DFT results

| Crystal | Symmetry | System | Theory | Result |
|---|---|---|---|---|
| Zr2Si0.5Co0.5 | I4/mcm | random alloy | r2SCAN meta-GGA | average nearest-neighbor distance d(Zr–Si) 2.81 angstrom; average nearest-neighbor distance d(Zr–Co) 2.78 angstrom; mean separation between nearest-neighbor silicon atoms 2.79 angstrom; average nearest-neighbor distance d(Si–Co) 2.64 angstrom; mean separation between nearest-neighbor cobalt atoms 2.64 angstrom |
| Cu₂Cd₀.₇₅Mn₀.₂₅SiS₄ | Pmn2₁ | random alloy | r2SCAN meta-GGA | average nearest-neighbor distance d(Cd–S) 2.54 angstrom; average nearest-neighbor distance d(Mn–S) 2.44 angstrom |
| CuGaS₀.₅Se₁.₅ | I-42d | random alloy | r2SCAN meta-GGA | average nearest-neighbor distance d(Cu–S) 2.29 angstrom; average nearest-neighbor distance d(Cu–Se) 2.41 angstrom; average nearest-neighbor distance d(Ga–S) 2.32 angstrom; average nearest-neighbor distance d(Ga–Se) 2.42 angstrom |
| Bi6Sb2Te9 | R-3m | random alloy | r2SCAN+rVV10 | mean separation between nearest-neighbor bismuth atoms 3.05 angstrom; average nearest-neighbor distance d(Bi–Sb) 2.98 angstrom; average nearest-neighbor distance d(Bi–Te) 3.16 angstrom; mean separation between nearest-neighbor antimony atoms 2.89 angstrom; average nearest-neighbor distance d(Sb–Te) 3.11 angstrom |
| CuAl₀.₂₅Ga₀.₇₅Se₂ | I-42d | random alloy | r2SCAN meta-GGA | average nearest-neighbor distance d(Al–Se) 2.41 angstrom; average nearest-neighbor distance d(Ga–Se) 2.43 angstrom |
| Cr₀.₇₅Zn₀.₂₅Pt₃ | Pm-3m | random alloy | r2SCAN meta-GGA | average nearest-neighbor distance d(Cr–Pt) 2.75 angstrom; average nearest-neighbor distance d(Zn–Pt) 2.76 angstrom |
| Cu₃As₀.₅Sb₀.₅Se₄ | I-42m | random alloy | r2SCAN meta-GGA | average nearest-neighbor distance d(As–Se) 2.47 angstrom; average nearest-neighbor distance d(Sb–Se) 2.60 angstrom |
| Co2Mn0.25Hf0.75Sn | Fm-3m | random alloy | r2SCAN meta-GGA | average nearest-neighbor distance d(Co–Mn) 2.64 angstrom; average nearest-neighbor distance d(Co–Hf) 2.68 angstrom |
| Al₀.₇₄₆Pt₀.₂₅₄ | Fm-3m | random alloy | r2SCAN meta-GGA | mean separation between nearest-neighbor aluminum atoms 2.82 angstrom; average nearest-neighbor distance d(Al–Pt) 2.71 angstrom; mean separation between nearest-neighbor platinum atoms 2.97 angstrom |
| Gd1.5Y0.5Ti2O7 | Fd-3m | random alloy | r2SCAN meta-GGA | average nearest-neighbor distance d(Gd–O) 2.43 angstrom; average nearest-neighbor distance d(Y–O) 2.41 angstrom |
| Cu₂HgSnTe₂S₂ | I-42m | random alloy | r2SCAN+rVV10 | average nearest-neighbor distance d(Cu–Te) 2.58 angstrom; average nearest-neighbor distance d(Cu–S) 2.30 angstrom; average nearest-neighbor distance d(Hg–Te) 2.80 angstrom; average nearest-neighbor distance d(Hg–S) 2.61 angstrom; average nearest-neighbor distance d(Sn–Te) 2.76 angstrom; average nearest-neighbor distance d(Sn–S) 2.48 angstrom |
| Y₀.₆₅Sc₀.₃₅VO₄ | I4₁/a | random alloy | r2SCAN meta-GGA | average nearest-neighbor distance d(Y–O) 2.35 angstrom; average nearest-neighbor distance d(Sc–O) 2.26 angstrom |
| Fe₀.₅Al₀.₅BO₃ | R-3c | random alloy | r2SCAN+U | average nearest-neighbor distance d(Fe–O) 2.03 angstrom; average nearest-neighbor distance d(Al–O) 1.94 angstrom |
| Fe₁.₅Rh₀.₅O₃ | R-3c | random alloy | r2SCAN+U | average nearest-neighbor distance d(Fe–O) 2.04 angstrom; average nearest-neighbor distance d(Rh–O) 2.04 angstrom |
| Cr₂Ga₀.₂₅Al₀.₇₅C | P6₃/mmc | random alloy | r2SCAN meta-GGA | average nearest-neighbor distance d(Cr–Ga) 2.66 angstrom; average nearest-neighbor distance d(Cr–Al) 2.67 angstrom; mean separation between nearest-neighbor gallium atoms 2.89 angstrom; average nearest-neighbor distance d(Ga–Al) 2.86 angstrom; mean separation between nearest-neighbor aluminum atoms 2.86 angstrom |
| In₄.₅Sc₁.₅WO₁₂ | R-3 | random alloy | r2SCAN meta-GGA | average nearest-neighbor distance d(In–O) 2.19 angstrom; average nearest-neighbor distance d(Sc–O) 2.15 angstrom |
| Ti₁.₁₆₇V₃.₈₃₃Se₄ | I4/m | random alloy | r2SCAN meta-GGA | mean separation between nearest-neighbor titanium atoms 2.87 angstrom; average nearest-neighbor distance d(Ti–V) 2.79 angstrom; average nearest-neighbor distance d(Ti–Se) 2.64 angstrom; mean separation between nearest-neighbor vanadium atoms 2.78 angstrom; average nearest-neighbor distance d(V–Se) 2.62 angstrom |
| Ni1.5Zn0.5P2O7 | C2/m | random alloy | r2SCAN+U | average nearest-neighbor distance d(Ni–O) 2.04 angstrom; average nearest-neighbor distance d(Zn–O) 2.03 angstrom |
| Pb₀.₈₇₅Fe₀.₁₂₅S | Fm-3m | random alloy | r2SCAN+rVV10 | average nearest-neighbor distance d(Pb–S) 2.98 angstrom; average nearest-neighbor distance d(Fe–S) 2.79 angstrom |
| Au₀.₂₅Fe₀.₇₅ | Im-3m | random alloy | r2SCAN meta-GGA | mean separation between nearest-neighbor gold atoms 2.76 angstrom; average nearest-neighbor distance d(Au–Fe) 2.65 angstrom; mean separation between nearest-neighbor iron atoms 2.55 angstrom |
| CuAlSSe | I-42d | random alloy | r2SCAN meta-GGA | average nearest-neighbor distance d(Cu–S) 2.30 angstrom; average nearest-neighbor distance d(Cu–Se) 2.43 angstrom; average nearest-neighbor distance d(Al–S) 2.28 angstrom; average nearest-neighbor distance d(Al–Se) 2.39 angstrom |
| Cu₂CdSi₀.₅Ge₀.₅S₄ | Pmn2₁ | random alloy | r2SCAN meta-GGA | average nearest-neighbor distance d(Si–S) 2.15 angstrom; average nearest-neighbor distance d(Ge–S) 2.24 angstrom |
| Mo₀.₅Cr₀.₅Si₂ | P6₂22 | random alloy | r2SCAN meta-GGA | average nearest-neighbor distance d(Mo–Si) 2.58 angstrom; average nearest-neighbor distance d(Cr–Si) 2.54 angstrom |
| SrBi1.5Sb0.5O6 | P-31m | random alloy | r2SCAN meta-GGA | average nearest-neighbor distance d(Bi–O) 2.11 angstrom; average nearest-neighbor distance d(Sb–O) 2.00 angstrom |
| Cd₀.₇₅Cr₀.₂₅Se | P6₃mc | random alloy | r2SCAN+rVV10 | average nearest-neighbor distance d(Cd–Se) 2.64 angstrom; average nearest-neighbor distance d(Cr–Se) 2.51 angstrom |
| Hg0.364Mg0.636S | F-43m | random alloy | r2SCAN+rVV10 | average nearest-neighbor distance d(Hg–S) 2.55 angstrom; average nearest-neighbor distance d(Mg–S) 2.44 angstrom |
| Ni₀.₇Mg₀.₃Au₂F₈ | P2₁/c | random alloy | r2SCAN+U | average nearest-neighbor distance d(Ni–F) 2.01 angstrom; average nearest-neighbor distance d(Mg–F) 2.00 angstrom |
| Mg0.896Zn0.104Se | P63mc | random alloy | r2SCAN+rVV10 | average nearest-neighbor distance d(Mg–Se) 2.56 angstrom; average nearest-neighbor distance d(Zn–Se) 2.47 angstrom |
| Co₂Mn₀.₅Ti₀.₅Sn | Fm-3m | random alloy | r2SCAN meta-GGA | average nearest-neighbor distance d(Co–Mn) 2.61 angstrom; average nearest-neighbor distance d(Co–Ti) 2.59 angstrom |
| Ga₀.₇₅Sc₀.₂₅TaO₄ | P2/c | random alloy | r2SCAN meta-GGA | average nearest-neighbor distance d(Ga–O) 2.00 angstrom; average nearest-neighbor distance d(Sc–O) 2.09 angstrom |
| Sr₃VPO₈ | R-3m | random alloy | r2SCAN meta-GGA | average nearest-neighbor distance d(V–O) 1.70 angstrom; average nearest-neighbor distance d(P–O) 1.55 angstrom |
| Hg₀.₃₇₁Mg₀.₆₂₉Te | F-43m | random alloy | r2SCAN+rVV10 | average nearest-neighbor distance d(Hg–Te) 2.83 angstrom; average nearest-neighbor distance d(Mg–Te) 2.78 angstrom |